Crystal  Space group  Case  Functional  Remark  Gallium-69 contact hyperfine constant [MHz]  Axial hyperfine coupling constant b of ⁶⁹Ga (with A∥ = a + 2b) [MHz]
wurtzite GaN  P63mc  Zn on Ga's site next to a vacancy of N, charge +1, spin 1/2, about Cs symmetry, nucleus: Ga with 4 N at 1.93 to 1.98 Å, 3.08 Å from the atom with the most spin, mean of 2 alike  r²SCAN on HSE06 geometries  this charge is never the stable one; rough, as it's sensitive to the k-mesh; the isotropic part lacks core polarization; in a test radical the isotropic part was over 25% off the all-electron value  33.0  2.01
beta-Ga2O3  C2/m  Ca atom occupying a Ga lattice site (Ca(Ga)), charge +1, spin 1, on the Ga site with 6 O at a mean 2.00 Å, about C1 symmetry, nucleus: Ga with 4 O at 1.81 to 1.88 Å, 3.59 Å from the atom with the most spin  HSE06  the isotropic part lacks core polarization  -30.4  -0.42